First-principles data

At the DD-RSH-CAM with spin-orbit coupling level, InSbS$_4$ (space group P2/m) shows a theoretical band gap E$_g$ of 1.39 eV.
According to r2SCAN, La$_3$HgN (space group C2/m) has a crystal density of 7.88 g/cm3, an energy relative to competing phases of -64 meV atom⁻¹, a crystal binding energy relative to isolated atoms of 4.35 eV atom⁻¹ and an electronic DOS g(E$_F$) of 0.44 per eV per atom.
According to r2SCAN+rVV10, the (130) surface of CsYHgTe3 (space group Cmcm) has a surface energy of 0.36 J m-2.
According to r2SCAN, TiSn$_4$O$_{10}$ (space group P$\bar{1}$) has a net magnetic moment μ of 0.00 μB/atom.
At the r2SCAN level, sodium tellurate (Na$_2$TeO$_4$) (space group Pbcn) shows a G-modulus of 35 GPa and an E-modulus of 90 GPa.
At the r2SCAN+rVV10 level, La$_3$AgSnSe$_7$ (space group P6$_3$) shows a cell volume per atom of 26.5 Å³ per atom.
According to r2SCAN, KBaVO$_4$ (space group Pnma) has a net magnetic moment μ of 0.00 μB/atom.
According to the filling of voids (r2SCAN), LiTaTeO$_6$ (space group R3) (element: Cu) has a number of Cu atoms inserted per formula unit of 1.
According to r2SCAN+rVV10, Cs$_2$Pd$_2$Cd (space group R$\bar{3}$m) has a net magnetic moment μ of 0.06 μB/atom.
At the r2SCAN level, Sr$_4$SnO$_6$ (space group R$\bar{3}$c) shows a B$_0$ of 98 GPa.
At the r2SCAN level, InHf6N3 (space group P21/m) shows a net magnetic moment μ of 0.00 μB/atom.
At the r2SCAN level, Sr$_2$Rh$_2$Cu (space group Immm) shows a net magnetic moment μ of 0.00 μB/atom.
At the HSE06 level, CdAu$_2$GeTe$_2$S$_2$ (space group C2) shows a theoretical smallest direct gap of 2.08 eV.
At the PBEsol level, Sc$_2$SiTe (space group R$\bar{3}$m) shows a formation energy of -0.98 eV atom⁻¹.
According to r2SCAN, the (100) surface plane of hafnium ditelluride (HfTe$_2$) (space group Fd$\bar{3}$m) (remark: on (100), nearest to Hf) has a r2SCAN activation energy for H$_2$ dissociation from the gas phase of 1.361 eV.
According to HSE06, CsNaTe (space group P4/nmm) has a theoretical band gap E$_g$ of 2.90 eV.
According to r2SCAN+rVV10, K$_2$InBi (space group Pbcm) has a G-modulus of 11 GPa and an E-modulus of 28 GPa.
According to r2SCAN+rVV10, Ag$_2$GeTe$_3$ (space group Imm2) has a B$_0$ of 47 GPa.
At the r2SCAN+U level, trivanadium pentoxide (V$_3$O$_5$) (space group P2/c) shows a G-modulus of 94 GPa and an E-modulus of 245 GPa.
According to r2SCAN, Tc$_2$Fe$_3$Al$_4$ (space group P$\bar{3}$m1) has a crystal density of 6.55 g/cm3, an energy relative to competing phases of 127 meV atom⁻¹, a crystal binding energy relative to isolated atoms of 4.79 eV atom⁻¹ and an electronic DOS g(E$_F$) of 0.53 per eV per atom.
According to HSE06+D3, ZnBeS$_2$ (space group R3m) has a formation energy of -1.03 eV atom⁻¹.
According to r2SCAN+rVV10, a Sc$_3$SbS(112) slab (space group Pnma) has a surface energy of 1.31 J m-2.
According to r2SCAN, Li$_{24}$CuNb$_7$O$_{28}$ (space group P1) has a crystal density of 3.71 g/cm3, an energy relative to competing phases of 109 meV atom⁻¹ and a crystal binding energy relative to isolated atoms of 5.16 eV atom⁻¹.
According to r2SCAN, Sc$_4$TiN$_5$ (space group C2/m) has a cell volume per atom of 10.9 Å³ per atom.